DFT results

- K2TaNiAs2 in P-4m2: r²SCAN+rVV10 magnetic moment per atom 0.00 μB/atom
- Nb4Pt4In3Ga in P-43m, cubic: r²SCAN+rVV10 E_f -0.57 eV/atom
- Hf4MoTe4 in I4/m, tetragonal: r²SCAN elastic shear modulus 37 GPa, Young's modulus (Y) 94 GPa
- TiO(NO3)2 in Fdd2: HSE06 average volume per atom 11.8 Å^3/atom
- Ni4Pd in Immm, orthorhombic: r²SCAN ΔE for the lowest-energy site swap of two unlike atoms 0.05 eV
- Ba3Tb2O4(O2)2 in Cmce, orthorhombic: r²SCAN density ρ 6.50 g/cm3, decomposition energy ΔEd (compound minus competing phases) 120 meV per atom
- barium cuprate (BaCuO2) in Cmcm, orthorhombic: r²SCAN+U average volume per atom 16.5 Å^3/atom
- CoNiAs in Amm2: r²SCAN largest site-resolved magnetic moment 1.39 μ_B, magnetization 0.00 T, magnitude of the spin polarisation of the Fermi-level density of states 0.00 %, energy gain of the FM state over the most stable alternative spin configuration -96 meV per magnetic atom